First-principles data

## pristine Co(0001), Si atom (in BrSi; bonded to Br, and to 4 Co of the surface) of reacted SiBr4 (split into BrSi (on Co) and 3 × Br (on Co)), 1.19 nm⁻² coverage
r²SCAN+rVV10 results
remark: other products may be lower
d(Si–Br): 2.20 Å
shortest Si–Co bond length to the surface: 2.17 Å
maximum bond length r$_{max}$(Si–Co_surf): 2.63 Å
perpendicular height above the outermost heavy atom of the adsorbate-free substrate: 1.7 Å